## cubic indium monophosphide (F-43m), As-for-In substitution, spin magnetic moments of 0 and 1 μB in charge states +2 and +1, respectively
r2SCAN + one-dimensional multiphonon theory with HSE06 coupling results
remark: other routes probably dominate; such values missed their lab check badly, and real capture can be far faster
direct multiphonon hole capture cross-section at 300 K, charge state +1: 3.1e-18 cm²

## HF attack on cluster-modeled low-k organosilicate (Si(OH)3-CH3) in water with Si-C bond rupture, no added explicit waters, c(etchant) = 1 mol dm⁻³, via an associative pathway
r2SCAN-D4/SMD//B3LYP-D4 results
remark: this method missed its lab check
ΔG(separated reactants → reactant complex) at 25 °C: -0.3 kJ mol⁻¹
Gibbs energy of activation for TS1 measured from the separated reactants (Si-F formation and H transfer, 25 °C): 93.5 kJ mol⁻¹
relative Gibbs energy of the intermediate adduct (25 °C, separated reactants taken as zero): 52.1 kJ mol⁻¹
ΔG(isolated reactants → transition state 2) for Si–C cleavage accompanied by H transfer at 25 °C: 140.2 kJ mol⁻¹
Gibbs free energy change from the separated reactants to the product complex at 25 °C: -118.9 kJ mol⁻¹

## amorphous gallium zinc oxide with an atomic Ga:Zn ratio of 5:1, O atom (bonded to 3 Ga; 3.76 Å from the defect) at interstitial H (charge +1; as a hydroxyl; nearest metals Ga at 2.4 Å, Ga at 2.4 Å, Ga at 2.8 Å, Zn at 2.9 Å and Ga at 3.0 Å)
LAK on r2SCAN geometries results
remark: such values missed their lab check; a learned potential made the glass
¹⁷O NMR quadrupolar coupling parameter C_Q: 4.94 MHz

## the aqueous cleavage of the Ge-Ge bond of Ge(GeH3)(OH)F-GeH3 (a cluster model of germanium) by HF, 3 further explicit waters, etchant at 1 mol/L, associative path
ωB97M-V/SMD//B3LYP-D4 results
remark: this method missed its lab check; ωB97M-V's barriers for Ge and SiGe are far above those from measured etch rates
Δ‡G at 25 °C (greatest increase from the reactants or any preceding local minimum): 138.6 kJ mol⁻¹
per-bond log10 TST rate (rate in s⁻¹) for 1 M etchant at T = 25 °C: -11.5
log10 of the dilute-limit bimolecular TST rate constant per bond in M⁻¹ s⁻¹ at 25 °C: -11.5

## ordered AlSb0.5As0.5 (P-4m2), In-for-Al substitution, atomically ordered alloy
r2SCAN+rVV10 with HSE06 band edges results
stable dopant charge state q (the only one): 0.00 e

## initially clean a-Al2O3 after O → 2 Br exchange at 2.7 O sites per nm², removal of one surface atom as AlBr3(g), cell area 1.11 nm²
r2SCAN+rVV10 results
remark: not checked against measurements; a rebuilt layer, which a real surface needn't reach; an upper bound; one patch of a glass that a learned potential made
E_rem, lowest value among the sites found, any ligands sourced from the surface: 4.38 eV

## near-interface Si vacancy in SiO2/Si(111), interface 2, 3.8 Å deep in Si, site with Si coordination number 4, μe at the VBM of Si, Si as the atomic reservoir
HSE results
remark: one site in one model; a nearby site is lower; a lower state of another sort isn't counted; includes a wider rearrangement of the stack; the defect moves or rebonds away from this site; not checked against measurements
formation energy (q = 0): 3.62 eV

## amorphous InGaZnO_x (In/Ga/Zn molar ratio 3/2/1), In atom (bonded to 6 O at 2.10 to 2.29 Å), defect-free, melt-quenched sample 3
HSE06 on r2SCAN geometries results
remark: such values missed their lab check, which had only other elements; a learned potential made the glass
QCC C_Q for In-115: -178 MHz

## alpha-gallium mononitride, defect pair of an interstitial Li atom and an Al-for-Ga substitution, charge +1, atom: N with 1 Al at 1.92 Å, 1 Li at 1.97 Å and 3 Ga at 2.00 to 2.02 Å, 1.9 Å from the defect
r2SCAN ΔSCF results
remark: such values missed their lab check
ΔEB(N 1s) relative to the perfect crystal: 0.52 eV
initial-state contribution to the N 1s core-level shift relative to the perfect crystal: 0.46 eV
screening contribution to the N 1s binding-energy shift with respect to the pristine crystal: 0.06 eV

## amorphous In-Ga-Zn oxide (In:Ga:Zn = 1:3:6), O atom (bonded to 1 In and 3 Zn; 2.59 Å from the defect) at an O vacancy holding one H (charge -1; as H on metal; the missing O was bonded to 1 Ga and 3 Zn; nearest metals Zn at 1.7 Å, Ga at 1.8 Å, Zn at 2.1 Å, Zn at 2.1 Å and Ga at 3.4 Å)
r²SCAN results
remark: not checked against measurements; a learned potential made the glass; it may ionize in a larger cell; metals trap two of the electrons, and in HSE06 such forms are almost never as stable as charge +1; without the cell's charged background, about 0.2 eV higher per unit of positive charge; with the core hole its sign may differ
initial-state O 1s core-level shift (CLS) from the mean O binding energy in the defect-free film: 0.35 eV
initial-state ΔBE(O 1s) vs. the same atom without the defect: 0.05 eV

## wurtzite AlN with 12.5% Sr and 12.5% Hf on the cation sublattice, fully relaxed, single Al36Sr6Hf6N48 SQS
HSE results
remark: the same calculation in r2SCAN+rVV10 missed its lab check
electromechanical coupling factor kt²: 6.3 %

## zincblende carborundum, Fe-for-Si substitution, spin magnetic moments of 4 and 5 μB in charge states 0 and -1, respectively
HSE results
remark: such energies were too low in their lab check
vertical PL energy, conduction band electron captured by the defect at q = 0: 0.97 eV
vertical photoionization energy for electron emission from charge state -1: 1.53 eV
vertical luminescence energy for valence-band hole capture, initial defect charge -1: 0.69 eV
vertical photoionization energy for hole emission from charge state 0: 1.26 eV

## Si–N bond-breaking reaction of SiH(OH)2-NHSiH3 (a cluster representing silicon nitride) with HF and H3PO4 in water, reactants plus 3 explicit H2O, preformed etchant complex conc. 1 M, associative mechanism
ωB97M-V/C-PCM//B3LYP-D4 results
remark: this method missed its lab check; ωB97M-V's Si-N barriers are far below those from measured etch rates
Δ‡G at 25 °C (greatest increase from the reactants or any preceding local minimum): 47.3 kJ mol⁻¹
common logarithm of the transition-state theory (TST) rate per bond per second with 1 molar pre-associated etchant at 25 °C: 4.5

## anatase TiO2 (I41/amd), Cu on Ti's site, net spin 3 μB at charge 0 and 2 μB at charge -1
HSE results
remark: the same atoms are lower as another defect; the host also self-traps holes; such energies were too low in their lab check
vertical photoionization energy for hole emission from charge state 0: 1.91 eV

## F_O defect in a-In-Ga-O (In/Ga = 1/5), O position with first-shell Ga at 1.84, 1.90, 1.98 Å in the undefected host, EF at the CB minimum, (1/2)F2 and (1/2)O2 as energy references
HISS results
remark: a learned potential made the glass; not checked against measurements; one site in one model
defect formation energy, q = +1: -0.04 eV

## AA-stacked parallel bilayer of GaSe (AbbA AbbA), at 4 GPa vertical pressure, sites listed from the bottom up, capitals for anions
rev-vdW-DF2 results
remark: not checked against measurements; sensitive to the choice of valence shells
energy (enthalpy) relative to AbbA BccB stacking: 266.10 meV per unit cell
interlayer distance between facing atomic planes: 3.394 Å

## gas-phase addition of HF to MoO2Cl2 to form MoO(OH)Cl2F
ωB97X-D3(BJ) results
S(products) − S(reactants) at 298 K and 1 bar: -134.8 J/(mol K)
zero-point energy correction to the reaction enthalpy: 8.6 kJ mol⁻¹

## CHC(O)CO adsorbed on Ir(100)
rev-vdW-DF2 results
remark: this method missed its lab check
ΔE_form with CH4, H2O and H2 gases as the energy reference: 3.88 eV

## reaction NiCp(NO)* → Ni(NO)* + (Cp)* on Ni-terminated δ-Ni2Si(100) (axes b < a < c) precovered with 13.4 Si per nm², A = 1.05 nm²
rev-vdW-DF2 results
remark: this method missed its lab check on clean surfaces' barriers; an adsorbed state may be short-lived; the barrier may be too high, as the path starts above the reactants' lowest state; the surface itself rearranges; DFT didn't follow the whole path
transition-state energy relative to the adsorbed reactant: 1.56 eV

## (V_O + F) near the interface of GaN(0001) with overlying HfO2, Ga-face (0001) GaN/a-HfO2 interface 1, 0.8 Å into the HfO2
r²SCAN results
remark: one site in one model; includes a wider rearrangement of the stack; a lower structure may be missing; not checked against measurements
Eb,F (positive if bound) w.r.t. interstitial F 4.2 Å into amorphous HfO2 at EF = EV(GaN): 2.71 eV
binding energy of F relative to an interstitial F 4.2 Å into the amorphous HfO2, EF at the GaN midgap (positive = bound): 2.71 eV

## cleavage of the Ge–O bond by H2O2 (O–O bond retained) in water for the Ge(SiH3)3-OH cluster model of SiGe, 3 additional explicit water molecules, 1 M etchant, direct pathway without adduct formation
r2SCAN-D4/SMD//B3LYP-D4 results
remark: this method missed its lab check; the change with temperature is unreliable
per-bond log10 TST rate (rate in s⁻¹) for 1 M etchant at T = 80 °C: -1.1

## amorphous InGaZnO_x (In/Ga/Zn molar ratio 5/1/6), In atom (bonded to 5 O and 1 H; to 6 O without the defect; 1.93 Å from the defect) at an O vacancy holding one H (charge +1; as H on metal; the missing O was bonded to 2 In and 2 Zn; nearest metals Zn at 1.7 Å, In at 2.0 Å, In at 2.6 Å, Zn at 2.8 Å and Zn at 3.0 Å)
r²SCAN results
remark: such values missed their lab check, which had only other elements; a learned potential made the glass
QCC C_Q for In-115: -186 MHz
η (EFG): 0.57

## bare Ru(0001), Cl atom (bonded to Si) of intact adsorbed SiMeCl3, coverage 0.99 per nm²
r2SCAN ΔSCF on r2SCAN+rVV10 geometries results
remark: not checked against measurements; at best metastable, as a reacted form is lower
initial-state part of the Cl 2p3/2 shift (relative to Cl bonded to Si in gaseous SiMeCl3, after adding the adsorbate-free surface's work function): 1.29 eV

## γ-InSe (R3m) with 6.25 at.% of the In sublattice occupied by Cd (1.1×10^21 cm^-3), bulk, neutral dopants in a periodic supercell, site with 3 Se and 1 In neighbors below the layer midplane (along z), pristine r2SCAN+rVV10 lattice constants, 3m site symmetry, SOC neglected
LAK on r2SCAN+rVV10 geometries results
remark: not checked against measurements; another form is close in energy, and other methods may prefer it
free holes per dopant: 1